ZnO:F (P63mc, [F] = 1.2×10²¹ cm⁻³, 2.78% of O sites), periodic array of neutral dopants, at the undoped r2SCAN lattice, no spin-orbit coupling
functional: LAK on r2SCAN geometries
remark: the same calculation in HSE06 missed its lab check
calculated Eg(charged) − Eg(neutral) for the undoped host with as many extra electrons in jellium: -0.009 eV
absorption-edge blueshift for the pristine host with as many added electrons and a uniform compensating background: 1.313 eV
optical effective mass of the undoped host with the same number of electrons added in a jellium background: 0.469 m_e
bare plasma frequency ωp of the dopant-free host with equally many electrons in jellium: 1.86 eV

cubic dysprosia, silicon incorporated on the dysprosium sublattice, on the 24d site with 6 O neighbours at a mean 2.28 Å
functional: HSE06
remark: this method missed its lab check on levels
emission linewidth at 300 K for hole capture by the 0 charge state: 0.60 eV

(La, Ga)-codoped Hf0.5Zr0.5O2 in the antipolar Pbca structure (3.12% and 3.12% cation substitution, respectively, with compensating vacancies at 1.56% of O sites), stress-free, one quasi-random Hf15Zr15LaGaO63 cell
functional: r2SCAN+rVV10
remark: not checked against measurements
short lattice constant of the pseudocubic cell: 5.015 Å
intermediate pseudocubic lattice constant: 5.078 Å
length of the longest pseudocubic cell edge: 5.239 Å

Mg-doped polar orthorhombic ZrO2 (Pca2₁) with Mg on 6.25% of cation sites and charge-compensating vacancies on 3.12% of O sites, (111) film at 0% biaxial strain, one quasi-random Zr30Mg2O62 cell
functional: r2SCAN
remark: not checked against measurements
calculated E_gap (counting any defect levels): 4.19 eV